Simulation summary

1. cesium magnesium scandium bromide CsMgScBr6 in P312, trigonal: r2SCAN+rVV10 shifted to the HSE06 gap refractive index at 589 nm (across c) 1.78, refractive index at 589 nm (along c) 1.77
2. dysprosium platinum germanide DyPtGe in Pnma, orthorhombic: r2SCAN absorption of a small sphere in water (400 to 700 nm) 16 μm²/μm³, absorption of a small sphere in water (700 to 1350 nm) 7.8 μm²/μm³
3. La2PdCuAs2O2 in P-4m2: r2SCAN volume 18.4 Å³/atom
4. Zr-Ni-In-Bi compound Zr2Ni2InBi in I-42d, tetragonal: r2SCAN bulk over shear modulus 1.72, longitudinal sound speed 4.95 km/s, transverse sound speed 2.83 km/s, mean sound speed 3.15 km/s, Debye temperature 347 K, minimum lattice thermal conductivity 0.81 W/(m K)
5. La8RuRh5 in I-4: r2SCAN elastic constant (C11) 95.1 GPa, elastic constant (C12) 46.3 GPa, elastic constant (C13) 43.6 GPa, elastic constant (C33) 91.9 GPa, elastic constant (C44) 13.6 GPa, elastic constant (C66) 14.6 GPa
6. Ba-Ag-Al-Sn compound Ba2AgAl3Sn4 in P-4m2, tetragonal: r2SCAN volume 27.2 Å³/atom
7. Pr2(I2O6)(IO3)4 in P21/c: r2SCAN shifted to the HSE06 gap refractive index at 589 nm (along b) 2.00, refractive index at 589 nm (at 5° from c) 2.05, refractive index at 589 nm (nearly perpendicular to the bc plane) 2.11
8. RbNaNpCl5 in C2/c: r2SCAN+U sizes of spin moments (with spin-orbit coupling, Np) 3.58 μB, net spin moment (with spin-orbit coupling) 3.88 μB per formula unit
9. strontium tin selenide SrSn2Se3 in P-3m1, trigonal: r2SCAN+rVV10 hole mass (in the ab plane) 0.22 m_e, hole mass (along c) 0.31 m_e
10. Mg-Pt-Al compound MgPt2Al5 in Immm, orthorhombic: r2SCAN width of hyperbolic range 0.00 eV, mean interband ε2 from 800 to 2500 nm 35
11. Ca2TaNbN4 in P2/m: r2SCAN (remark: metallic, and in good metals electrons carry most of the heat) bulk over shear modulus 1.37, longitudinal sound speed 7.65 km/s, transverse sound speed 4.65 km/s, mean sound speed 5.14 km/s, Debye temperature 667 K, minimum lattice thermal conductivity 1.8 W/(m K)
12. SrPd2SiP in I4mm, tetragonal: r2SCAN reflectance (450 nm) 33 %, reflectance (550 nm) 47 %, reflectance (633 nm) 53 %, reflectance (650 nm) 53 %